{"formula": "ordered MoS₁.₂₅Te₀.₇₅", "sg": "P3m1", "case": "substitutional P on the S site (site 1 of 5), 1 in 20", "xc": "r2SCAN+D3(BJ)", "substitution energy E_sub [eV]": 1.54}
{"formula": "(100) CaPd₂As₂ surface", "sg": "I4/mmm", "case": "8.6 Å film", "xc": "PET-MAD-S 1.6 (machine-learned potential)", "γ_surf [J/m²]": 0.81}